crystal  space group  functional  result
KTlO2  R-3m  rev-vdW-DF2  volume 15.9 Å³ per atom
Ni1 Te2 Zr6  P-62m  r2SCAN  net moment 0.00 μB per atom
C7 Nb10  C2/m  r2SCAN  centre of the filled Nb d states -3.33 eV
Br2 Cl2 Li1 Lu1  P2/c  r2SCAN+rVV10  net moment 0.00 μB per atom